Q: What does HSE06 give for pyrochlore Ti2Sm2O7?
A: The high-frequency dielectric constant is 4.96, the refractive index (RI) is 2.23, the birefringence δ is 0.000, the reflectivity below the band gap is 0.145 and the electronic polarizability αe is 18.2 Å³ per formula unit.

Task: estimate the r2SCAN+SOC result for holes in matlockite PbClF.
Answer: (PF/τ)_max (300 K) 33 ×10¹⁰ W/(m K² s), (PF/τ)_max (600 K) 55 ×10¹⁰ W/(m K² s) and (PF/τ)_max (900 K) 68 ×10¹⁰ W/(m K² s)

Task: estimate the r2SCAN+rVV10 and HSE06 result for salesite (CuIO4H).
Answer: highest LO frequency of the IR-active modes 3410 cm^-1

Q: What does r2SCAN give for ZnTb2BaO5 (space group Pnma, No. 62)?
A: The rms displacement of Zn along the a axis at 298 K is 0.076 angstrom, the square root of the b-axis mean-square displacement of Zn at 298 K is 0.076 angstrom, the u_rms of Zn along c at 298 K is 0.065 angstrom, the rms displacement of O along the a axis at 298 K is 0.083 angstrom, the square root of the b-axis mean-square displacement of O at 298 K is 0.086 angstrom and the u_rms of O along c at 298 K is 0.086 angstrom.

Q: What does r2SCAN give for MgGaAlTe3Se (space group P1)?
A: The RMS displacement per Cartesian direction of Se atoms at 0 K is 4.6 pm, the RMS displacement per Cartesian direction of Se atoms at room temperature is 11.6 pm, the RMS displacement per Cartesian direction of Te atoms at 0 K is 4.2 pm and the RMS displacement per Cartesian direction of Te atoms at room temperature is 11.5 pm.

Q: What does HSE06+SOC give for n-type carriers in Ga3AsTeSe2 (space group Cm, No. 8)?
A: The Seebeck coefficient α for a doping density of 1e+18/cm³ at 600 K is -329 uV/K, the Seebeck coefficient α for a doping density of 1e+19/cm³ at 600 K is -153 uV/K and the Seebeck coefficient α for a doping density of 1e+20/cm³ at 600 K is -77 uV/K.

Task: estimate the r2SCAN result for Gd4Na5Si4O16F (space group I-4, No. 82).
Answer: first moment of the normalized sodium partial phonon density of states 162 cm^-1, first moment of the normalized gadolinium partial phonon density of states 143 cm^-1, first moment of the normalized silicon partial phonon density of states 597 cm^-1, first moment of the normalized oxygen partial phonon density of states 461 cm^-1 and first moment of the normalized fluorine partial phonon density of states 255 cm^-1

Q: What does r2SCAN give for A15 Mo3Ge (space group Pm-3n, No. 223)?
A: The one-dimensional rms displacement of Mo atoms at 298 K is 0.053 angstrom and the one-dimensional rms displacement of Ge atoms at 298 K is 0.061 angstrom.

Task: estimate the r2SCAN+rVV10 result for AlPS4 (space group I222, No. 23) (at 300 K).
Answer: phonon frequency below which 50% of the heat is carried 137 cm^-1 and phonon frequency below which 90% of the heat is carried 312 cm^-1

Q: What does r2SCAN+SOC give for holes in PdBa2O3 (space group Immm, No. 71) (remark: The undoped crystal's own electrons and holes change the coefficient by 10 μV/K or more up to 10¹⁸ per cm³ at 300 K, up to 10²⁰ at 600 K and up to 10²⁰ at 900 K, and the second set's often at heavier doping and lower temperature too. Those values, of which some even have their sign reversed, hang on the gap, and on giving electrons and holes the same relaxation time. r2SCAN usually makes a gap too narrow. HSE06 gives these bands a gap of 1.70 eV)?
A: The Seebeck coefficient α for a doping density of 1e+18/cm³ at 600 K is -238 uV/K, the Seebeck coefficient α for a doping density of 1e+19/cm³ at 600 K is -140 uV/K, the Seebeck coefficient α for a doping density of 1e+20/cm³ at 600 K is 256 uV/K and the Seebeck coefficient α for a doping density of 1e+21/cm³ at 600 K is 122 uV/K.

Q: What does r2SCAN give for BaTiAs2O8 (space group C2/m, No. 12)?
A: The energy above hull (E_hull) is 0.0 meV atom⁻¹, the E_coh is 5.22 eV atom⁻¹ and the volumetric mass density is 4.33 g/cm^3.

Task: estimate the HSE06+SOC result for electrons in MgHfPt2Sb2 (space group I-42d).
Answer: Seebeck coefficient α for a doping density of 1e+18/cm³ at 900 K 11 uV/K, Seebeck coefficient α for a doping density of 1e+19/cm³ at 900 K -90 uV/K and Seebeck coefficient α for a doping density of 1e+20/cm³ at 900 K -130 uV/K

Task: estimate the r2SCAN result for ordered Ga0.875Al0.125P (space group F-43m, No. 216) (at 600 K).
Answer: median MFP of heat-carrying phonons 270 nm, median vg of heat-carrying phonons 3.2 km/s and median lifetime of the phonons responsible for heat conduction 83 ps

Q: What does r2SCAN+rVV10 and r2SCAN give for Ga2InSb3 (space group Cc, No. 9) (remark: signs depend on the cell's orientation)?
A: The piezoelectric stress coefficient e31 is -0.12 C/m2, the piezoelectric stress coefficient e32 is -0.13 C/m2, the piezoelectric stress coefficient e33 is 0.24 C/m2 and the piezoelectric stress coefficient e35 is 0.00 C/m2.

Task: estimate the r2SCAN+SOC result for holes in PdBr2 (space group C2/c, No. 15) (remark: The undoped crystal's own electrons and holes change the coefficient by 10 μV/K or more up to 10¹⁸ per cm³ at 600 K and up to 10¹⁹ at 900 K, and the second set's often at heavier doping and lower temperature too. Those values, of which some even have their sign reversed, hang on the gap, and on giving electrons and holes the same relaxation time. r2SCAN usually makes a gap too narrow. HSE06 gives these bands a gap of 1.84 eV).
Answer: (PF/τ)_max (300 K) 8.9 ×10¹⁰ W/(m K² s), (PF/τ)_max (600 K) 19 ×10¹⁰ W/(m K² s) and (PF/τ)_max (900 K) 24 ×10¹⁰ W/(m K² s)

Task: estimate the r2SCAN+SOC result for holes in ordered Ba0.5Sr0.25Ca0.25Se (space group P2/m, No. 10).
Answer: (PF/τ)_max (300 K) 6.9 ×10¹⁰ W/(m K² s), (PF/τ)_max (600 K) 20 ×10¹⁰ W/(m K² s) and (PF/τ)_max (900 K) 36 ×10¹⁰ W/(m K² s)